First-principles data

Task: estimate the an independent-particle absorption spectrum (r²SCAN+rVV10, shifted to HSE06's gap) result for Ba<sub>2</sub>OI<sub>2</sub> (Ibam).
Answer: birefringence value (Δn) at λ = 589 nm 0.021, RI at 589 nm 1.98 and calculated energy of the absorption threshold above the fundamental gap 0.86 eV

Q: What does an independent-particle absorption spectrum (r²SCAN, shifted to HSE06's gap) give for Sr<sub>3</sub>Al<sub>2</sub>N<sub>4</sub> (Pnna)?
A: The birefringence value (Δn) at λ = 589 nm is 0.018, the RI at 589 nm is 2.28 and the calculated energy of the absorption threshold above the fundamental gap is 0.56 eV.

Task: estimate the an independent-particle absorption spectrum (r²SCAN+rVV10, shifted to HSE06's gap) result for ScGa<sub>2</sub>Cl<sub>4</sub>F (P4/mmm).
Answer: birefringence value (Δn) at λ = 589 nm 0.036, RI at 589 nm 2.10 and calculated energy of the absorption threshold above the fundamental gap 0.12 eV

Task: estimate the an independent-particle absorption spectrum (r²SCAN+rVV10, shifted to HSE06's gap) result for Ca<sub>2</sub>PI (R-3m).
Answer: birefringence value (Δn) at λ = 589 nm 0.045, RI at 589 nm 2.55 and calculated energy of the absorption threshold above the fundamental gap 0.33 eV

Q: What does an independent-particle absorption spectrum (r²SCAN+rVV10, shifted to HSE06's gap) give for caesium dibromochloride (Pmc2<sub>1</sub>)?
A: The birefringence value (Δn) at λ = 589 nm is 0.938, the RI at 589 nm is 2.21 and the calculated energy of the absorption threshold above the fundamental gap is 0.15 eV.

Task: estimate the an independent-particle absorption spectrum (r²SCAN+rVV10, shifted to HSE06's gap) result for Na<sub>2</sub>Te<sub>3</sub> (Immm).
Answer: birefringence value (Δn) at λ = 589 nm 1.215, RI at 589 nm 4.89 and calculated energy of the absorption threshold above the fundamental gap 1.06 eV

Task: estimate the an independent-particle absorption spectrum (r²SCAN+rVV10, shifted to HSE06's gap) result for Mo<sub>3</sub>Se<sub>2</sub>S<sub>4</sub> (Amm2).
Answer: birefringence value (Δn) at λ = 589 nm 1.949, RI at 589 nm 4.29 and calculated energy of the absorption threshold above the fundamental gap 0.26 eV

Task: estimate the an independent-particle absorption spectrum (r²SCAN+rVV10, shifted to HSE06's gap) result for Li2GeSeS2 (Cmc21).
Answer: birefringence value (Δn) at λ = 589 nm 0.106, RI at 589 nm 2.31 and calculated energy of the absorption threshold above the fundamental gap 0.47 eV

Task: estimate the an independent-particle absorption spectrum (r²SCAN, shifted to HSE06's gap) result for Hg<sub>4</sub>Sb<sub>4</sub>O<sub>5</sub>Br<sub>6</sub> (P2<sub>1</sub>/c).
Answer: birefringence value (Δn) at λ = 589 nm 0.418, RI at 589 nm 2.23 and calculated energy of the absorption threshold above the fundamental gap 0.01 eV

Task: estimate the an independent-particle absorption spectrum (r²SCAN, shifted to HSE06's gap) result for titanium oxide sulfate (Pnma).
Answer: birefringence value (Δn) at λ = 589 nm 0.161, RI at 589 nm 1.92 and calculated energy of the absorption threshold above the fundamental gap 0.02 eV

Task: estimate the an independent-particle absorption spectrum (r²SCAN+rVV10, shifted to HSE06's gap) result for K4TiSe4 (Pnma).
Answer: birefringence value (Δn) at λ = 589 nm 0.024, RI at 589 nm 2.18 and calculated energy of the absorption threshold above the fundamental gap 0.10 eV

Q: What does an independent-particle absorption spectrum (r²SCAN+rVV10, shifted to HSE06's gap) give for ThTiBr<sub>8</sub> (Cm)?
A: The birefringence value (Δn) at λ = 589 nm is 0.063, the RI at 589 nm is 2.10 and the calculated energy of the absorption threshold above the fundamental gap is 0.26 eV.

Q: What does an independent-particle absorption spectrum (r²SCAN+rVV10, shifted to HSE06's gap) give for CuGaCl<sub>4</sub> (P-42c)?
A: The birefringence value (Δn) at λ = 589 nm is 0.028, the RI at 589 nm is 1.84 and the calculated energy of the absorption threshold above the fundamental gap is 0.09 eV.

Task: estimate the an independent-particle absorption spectrum (r²SCAN, shifted to HSE06's gap) result for SnF<sub>3</sub> (R-3).
Answer: birefringence value (Δn) at λ = 589 nm 0.020, RI at 589 nm 1.65 and calculated energy of the absorption threshold above the fundamental gap 0.26 eV

Q: What does an independent-particle absorption spectrum (r²SCAN+rVV10, shifted to HSE06's gap) give for Rb<sub>3</sub>P<sub>4</sub>F<sub>3</sub> (P2/m)?
A: The birefringence value (Δn) at λ = 589 nm is 0.897, the RI at 589 nm is 2.59 and the calculated energy of the absorption threshold above the fundamental gap is 0.26 eV.

Task: estimate the an independent-particle absorption spectrum (r²SCAN+rVV10, shifted to HSE06's gap) result for CsZnSb (P6<sub>3</sub>/mmc).
Answer: birefringence value (Δn) at λ = 589 nm 1.017, RI at 589 nm 3.21 and calculated energy of the absorption threshold above the fundamental gap 0.13 eV